First-principles data

When a Mn_Cu substitutional defect at the Σ5 (310)[001] symmetric tilt GB in CuAl2 (θ) (solute coverage of one atom per 0.91 nm²) is calculated with PBEsol (remark: not checked against measurements), the solute binding energy at the most stable site relative to a substitutional site in bulk CuAl2, negative if bound is 0.02 eV.
We ran r2SCAN+rVV10 on Cu substituting for Al at the coincidence interface of Al-terminated θ-CuAl2(001) with two sheets of graphene (substituting for Al 1.8 Å from the interface plane, one antisite atom per 1.08 nm², matched at 3:20 surface cells, rotated by 15°, graphene strained by 3.5% and -0.4%) (remark: not checked against measurements; an idealized interface, with no sites tried inside the graphene) and found that its energy change on moving the solute from a substitutional site in bulk CuAl2 to the segregation site is -0.08 eV.